With a collision-limit estimate on r2SCAN-D4//PBE0-D3(BJ), we obtain for the gas-phase reaction Hf(NMe2)3(dmae) → Hf(NMe2)3 + dmae (dmae: 2-dimethylaminoethoxo) (remark: not checked against measurements) an upper bound on log10(k∞/s⁻¹) at 200 °C of -32.3, an upper bound on log10(k∞/s⁻¹) at 300 °C of -22.9 and an upper bound on log10(k∞/s⁻¹) at 400 °C of -16.4.
With PBEsol on r2SCAN geometries, we obtain for substitutional Sc solute on the Zn site at a coherent (111) twin boundary in cubic ZnSe (zinc selenide) (F-43m) (rotation twin, q = +1) (remark: not checked against measurements) a dopant segregation energy at the site closest to the fault plane, taken from the side of the polar fault with the lower dopant energy, negative values meaning segregation is favored of -0.023 eV and a dopant segregation energy at the most favorable site near the fault, taken from the side of the polar fault with the lower dopant energy, negative values meaning segregation is favored of -0.040 eV.
Calculations on a C atom (bonded to H and 2 C; one of 4 alike) of intact adsorbed CoCp2 on bare, unpassivated (001) surface of the C54 polymorph of TiSi$_{2}$ (surface coverage 0.64 nm⁻²) with r2SCAN on r2SCAN+rVV10 geometries (remark: the thin slab distorts; the surface is metastable, as it has a lower form; partly dissociated, with a bond stretched by over 18%; a charge-transfer final state, so the main line may lie higher) yield a Bader charge of C with the core hole (hole charge included) of -1.24 e and a Bader electron gain ΔN of the adsorbate in response to core ionization (overestimates the transferred charge) of 0.72.
With RPBE at r2SCAN's lattice, we obtain for a C–S defect pair (CO–SO) in monoclinic hafnium oxide (P2$_{1}$/c) (charge +2, at a 3-fold site of O, C1 symmetry, atom: the defect's C, with 1 O, 1 S and 2 Hf as neighbours) (remark: the structure may be metastable in r2SCAN) a highest local vibrational mode (LVM) frequency with only this atom allowed to move of 758 cm-1.
Calculations on the product complex of the gas-phase ligand exchange ZrF4 + Al(CH3)2Cl → ZrClF3 + Al(CH3)2F (singlet) with PW6B95-D3(BJ)//ωB97X-D3(BJ) (remark: not checked against measurements) yield an enthalpy minus the summed enthalpies of the isolated reactants, all at 298 K of -141.4 kJ/mol.
With ωB97X-D3(BJ), we obtain for a ligand-exchange intermediate for ScCl$_{3}$(g) + AlI$_{3}$(g) → ScCl$_{2}$I(g) + AlClI$_{2}$(g) (on the singlet surface, new bonds made with the old ones still present) a r(Al–Cl) for the bond made in the reaction of 2.26 Å and a Mayer bond order of the new Al–Cl bond made by the reaction of 0.68.
Calculations on electron-impact cracking of MnH(CO)₂ gas to Mn(CO)₂⁺ + H + 2e⁻ with PBE0-D3(BJ)//ωB97X-D3(BJ) (remark: not checked against measurements; a ground state's spin is unsure) yield a thermochemical onset at 0 K of 8.92 eV.
With r2SCAN+rVV10, we obtain for the reaction Si-O + NH3 → Si-NH2 + H-O of one molecule with one Si-O bond in SiO$_{2}$ (amorphous, ordinary density, from bond switching) (one typical bond, r = 1.61 Å, θ(Si–O–Si) = 146°, nearest neighbors of attacked Si: 4 O, of leaving O: 2 Si) (remark: this method missed its lab check on reaction energies; the glass is a bond-switching model; other bonds change too) a reaction free energy ΔG (T = 25 °C, p = 1 bar for each gas) of 1.54 eV, a reaction free energy ΔG (T = 400 °C, p = 1 bar for each gas) of 2.17 eV and a reaction free energy ΔG (T = 900 °C, p = 1 bar for each gas) of 2.96 eV.
With PBE0-D3(BJ) on r2SCAN+rVV10 geometries, we obtain for the reaction Si-H + CH3OH → Si-OCH3 + H2 of one molecule with one Si-H bond in hydrogenated amorphous silicon nitride (SiN:H) with 20% H (modelled as Si44N62H26) (lowest found in a search over such bonds) (remark: the same calculation in r2SCAN+rVV10 missed its lab check on reaction energies; the glass is a bond-switching model) a reaction energy ΔE (from the isolated molecule and bare glass, byproduct released as gas, negative if favorable) of -1.44 eV.
With rev-vdW-DF2//r2SCAN+rVV10, we obtain for the reaction Cl* + H* → HCl(g) (recombinative desorption) at two neighbouring top atoms (Ge-Cl and Ge-H) on otherwise hydrogen-covered germanium (111) surface (lateral cell area of 1.25 nm²) (remark: not checked against measurements) a reaction energy with products at infinite separation of 1.95 eV.
Calculations on the reaction O-H* + Ru(C6H6)(chd) → O-Ru(C6H6)(chd·H)* (Ru(C6H6)(chd) = (benzene)(1,3-cyclohexadiene)ruthenium) on a-Ta$_{2}$O$_{5}$ slab with 4.7 surface OH per nm² (1.27 nm² periodic slab, gas held at 10 Pa) with transition-state theory on rev-vdW-DF2//r2SCAN+rVV10 (remark: this method missed its lab check on sticking probabilities; a lower path may exist; one patch of a glass that a learned potential made; the slab has a lower form) yield an Arrhenius activation energy at 250 °C, relative to the adsorbed state of 0.49 eV, a log10 k$_{fwd}$ (k$_{fwd}$ in s⁻¹, adsorbed reactant) at 250 °C of 7.8 and a log10 of the forward turnover frequency in s⁻¹ at 250 °C, neglecting the reverse reaction of 2.1.
Calculations on an O atom (bonded to 2 In and 1 Ga; to 1 In, 1 Ga and 1 Zn without the defect; 3.41 Å from the defect) at an O vacancy holding one H (charge -1; as H on metal; the missing O was bonded to 1 In, 1 Ga and 1 Zn; nearest metals Zn at 1.6 Å, Ga at 2.0 Å, In at 2.5 Å, Ga at 3.2 Å and Zn at 3.7 Å) in amorphous InGaZnO4 of low density (4.75 g/cm³) with DFT-r2SCAN (remark: not checked against measurements; a learned potential made the glass; metals trap two of the electrons, and in HSE06 such forms are almost never as stable as charge +1; without the cell's charged background, about 0.2 eV higher per unit of positive charge; with the core hole its sign may differ) yield an O 1s binding energy shift without final-state effects, relative to the O average in the defect-free film of -0.34 eV and an initial-state O 1s core-level binding energy shift relative to the same atom in the defect-free structure of -0.38 eV.
With RPBE//rev-vdW-DF2, we obtain for the reaction Cu(dmap)2(g) → Cu(s) + 2 CH3N(CH3)CH2C(CH3)O(g) + H2(g) (dmap: 1-dimethylamino-2-propoxide) (remark: this method missed its lab check, putting depositions too far uphill) a reaction energy (electronic) of -0.35 eV, a ΔG at 200 °C with each gas at 1 bar of -2.44 eV, a ΔG at 300 °C with each gas at 1 bar of -2.81 eV and a ΔG at 400 °C with each gas at 1 bar of -3.18 eV.
Calculations on a freestanding (110)-oriented film of rocksalt MgO (Fm-3m, 12 cation layers thick) (before adsorption) with r2SCAN+rVV10 (remark: not checked against measurements) yield an effective coordination number in cation layer 1 from the surface, averaged over both faces of 3.9, an effective coordination number in cation layer 2 from the surface, averaged over both faces of 5.9, an effective coordination number in cation layer 3 from the surface, averaged over both faces of 6.0, an effective coordination number in cation layer 4 from the surface, averaged over both faces of 6.0, an effective coordination number in cation layer 5 from the surface, averaged over both faces of 6.0 and an effective coordination number in cation layer 6 from the surface, averaged over both faces of 6.0.
With HSE06 on r2SCAN geometries, we obtain for an O atom (bonded to 3 Ga at 1.85 to 1.92 Å) (the higher in coupling of 2 such) in amorphous Ga2O3 (defect-free, quenched sample 4) (remark: such values missed their lab check; a learned potential made the glass) a ¹⁷O quadrupole coupling constant (C_Q) of 6.54 MHz.
Calculations on a Ru atom (in O3Ru; bonded to 3 O, and to Ge of the surface) of reacted RuO4 (split into O3Ru (on Ge and Si) and O (on Si)) on Si0.5Ge0.5(100)-(2×1), with one H on each dimer atom (coverage 0.82 per nm²) with HSE06 ΔSCF on r2SCAN+rVV10 geometries (remark: not checked against measurements; one random arrangement of the alloy; other products may be lower; less sure, as electrons probably drifted into a level that the hole pulls down; less sure for a transition metal in a compound) yield a Ru 3d5/2 core-level shift with respect to Ru bound to 4 O atoms in gaseous RuO$_{4}$ of -8.05 eV.
With r2SCAN+rVV10, we obtain for wurtzite ZnO with 6.25% uncompensated vacancies on the oxygen sublattice (Zn$_{48}$O$_{45}$ cell at its equilibrium lattice parameters) (remark: not checked against measurements) a static dielectric constant perpendicular to c at fixed strain of 9.47 and a κ$_{33}$ (static, fixed strain) of 10.24.
Calculations on Ga on the Zn site at the 180° domain boundary on the (10-10) plane in wurtzite ZnO (zigzag-type IDB*, defect charge state +1, defect coverage of one per 101 Å² of wall, planar wall displacement) with PBEsol on r2SCAN+rVV10 geometries (remark: not checked against measurements) yield a clean-wall barrier for an equal wall area of 1.460 eV.
Calculations on a single Ir adatom on Ru(0001) under 3% of biaxial compression with DFT-PBEsol (remark: not checked against measurements) yield an adatom migration barrier for hopping in the most favourable direction of 0.397 eV.
Calculations on an O atom (neighbours Ga at 1.82 Å (which has 3 O), Zn at 1.88 Å (3 O), Zn at 1.94 Å (4 O); 3.16 Å from the defect) at an O vacancy holding one H (charge 0; as H on metal; the missing O was bonded to 1 Ga and 3 Zn; nearest metals Ga at 1.8 Å, Zn at 1.9 Å, Zn at 2.4 Å, Zn at 2.7 Å and Ga at 2.9 Å) in non-crystalline In–Ga–Zn oxide with [In]:[Ga]:[Zn] = 1:3:6 with DFT-r2SCAN (remark: a learned potential made the glass; it may ionize in a larger cell; this form is never the stable one in HSE06) yield a s-like net spin within the atom's PAW radius of 0.008 electrons and a n$_{p}$↑ − n$_{p}$↓ within the atomic PAW sphere of 0.067 electrons.
Calculations on gaseous MoCl3Br⁻ (quartet, anion of: bromotrichloromolybdenum) with ωB97X-D3(BJ) yield an E$_{ZPE}$ of 0.106 eV, a lowest harmonic frequency of 43 cm-1 and a highest ν$_{harm}$ of 396 cm-1.
With ωB97M-V/SMD//B3LYP-D4, we obtain for the aqueous reaction with reactants HF and SiF(SiH$_{3}$)$_{3}$ and products SiF$_{2}$(SiH$_{3}$)$_{2}$ and SiH$_{4}$ (in pure water, 1 M undissociated molecules, continuum solvation only) (remark: checked against only a few measurements; the continuum hydrates HF too weakly) a free energy of reaction ΔG$_{r}$ (T = 25 °C) of -130.2 kJ/mol and a reaction energy (electronic, no ZPE or thermal corrections) of -122.4 kJ/mol.
Calculations on an O atom (bonded to 3 In and 1 Zn; 2.46 Å from the defect) at an O vacancy (charge 0; the missing O was bonded to 3 In; nearest metals In at 1.4 Å, In at 2.1 Å, In at 2.2 Å, In at 3.2 Å and In at 3.6 Å) in non-crystalline In–Ga–Zn oxide with [In]:[Ga]:[Zn] = 10:1:1 with DFT-r2SCAN (remark: such values missed their lab check; a learned potential made the glass) yield a ¹⁷O quadrupole coupling constant (C_Q) of 1.70 MHz and a quadrupole asymmetry parameter η of 0.40.
With HSE06 on r2SCAN geometries, we obtain for a Ga atom (bonded to 4 O; 3.38 Å from the defect) at an O vacancy (charge 0; the missing O was bonded to 1 Ga and 2 Zn; nearest metals Ga at 1.5 Å, Zn at 1.7 Å, Zn at 1.7 Å, Zn at 3.4 Å and Zn at 3.4 Å) in non-crystalline In–Ga–Zn oxide with [In]:[Ga]:[Zn] = 1:1:4 (remark: such values missed their lab check; a learned potential made the glass; the sign means little, as η is near 1) a C_Q(⁷¹Ga) of -8.5 MHz.
With DFT-r2SCAN, we obtain for wurtzite AlN co-doped with Zn (4.17% of cation sites) and Hf (4.17% of cation sites) (relaxed lattice parameters and positions (zero stress), one Al$_{44}$Zn$_{2}$Hf$_{2}$N$_{48}$ SQS, no configurational averaging) (remark: not checked against measurements) a lattice parameter a of 3.135 Å and a lattice parameter c of 5.003 Å.
With r2SCAN ΔSCF, we obtain for a Si atom (bonded to 4 O at 1.59 to 1.66 Å; 3.0 Å into the amorphous SiO2 from the electrode's outer plane) in a stack of W(110)–amorphous SiO$_{2}$–W(110) junction with O added at an areal density of 1.8 nm⁻² (remark: atoms' shifts narrowly missed their lab check; one small model of the interface; the stack has a lower, rebuilt form; the shift's zero is unsure by a few tenths of an eV; the frozen core made Si's shifts 12% too large in test molecules) a Si 2p binding energy shift relative to the average in amorphous SiO$_{2}$ at 3 to 5.5 Å from the metal of 0.12 eV.
With DFT-r2SCAN, we obtain for an unsupported Ø 1.23 nm nanowire with [100] axial orientation, made of cubic Ir (iridium) (Fm-3m) (32 atoms per unit cell) (remark: this method missed its lab check on elements' work functions) a workfunction ϕ of 5.00 eV.
With binary-encounter-Bethe (BEB) theory on Hartree-Fock orbitals with an ωB97M-V threshold, we obtain for gaseous AlMeI2 (name: diiodo(methyl)aluminium) (remark: not checked against measurements) an electron-impact TICS at 10 eV of 0.113 Å², an electron-impact TICS at 12 eV of 1.41 Å², an electron-impact TICS at 15 eV of 4.28 Å², an electron-impact TICS at 20 eV of 8.54 Å², an electron-impact TICS at 30 eV of 13.3 Å² and an electron-impact TICS at 50 eV of 16.0 Å².
Calculations on the N-terminated rock-salt TaN(111) / Al-terminated θ-CuAl2(110) junction (from bottom to top, interface supercell of 7:3 surface cells, strain no more than 1.6%, close-packed rows 17° off those of the crystal before) with LAK + Landauer transport (remark: the same calculation in r2SCAN missed its lab check on sharp joins of pure metals; an idealized interface; may not be converged) yield an area-normalized resistance of 5.83 fΩ m², an average reflection probability for electrons incident from the lower TaN of 91.0 %, a mean electron reflection probability for incidence from the upper CuAl$_{2}$ of 83.0 % and a G/A (Landauer) of 0.1493 ×10¹⁵ S/m².
Calculations on SiH$_{3}$CH$_{3}$_ads → CH$_{3}$_ads + SiH$_{3}$_ads on ScSi(010) (Sc/Si-term., c < a < b) with r2SCAN+rVV10//rev-vdW-DF2 (remark: the same calculation in rev-vdW-DF2 missed its lab check) yield a forward barrier E$_{a}$,fwd, referenced to the adsorbed reactant of 0.64 eV and an E$_{a}$,app (from the gas-phase reactant) of -0.54 eV.
Calculations on the band of the torsion of OH bonded to Si (mixed with the bend of NH bonded to two Si; 3 modes per cell) on β-Si$_{3}$N$_{4}$(0001) surface terminated with 6.0 OH and 6.0 NH per nm² (A$_{cell}$ = 1.5 nm²) with r2SCAN+rVV10 (remark: not checked against measurements; less sure, as it couples to atoms that were held) yield an infrared band strength per cell for out-of-plane polarisation of 220 km/mol.
Calculations on an ordered monolayer of the phosphonic acid C12H11O3P (R-PO(OH)2 → RPO3H* + ½ H2, R = biphenyl-4-yl) on pristine W(110) (Γ = 4.04 molecules nm⁻², 2/cell) with rev-vdW-DF2 (remark: this kind of calculation missed its lab check; such changes were mostly too negative) yield a work function change upon coating of -2.80 eV.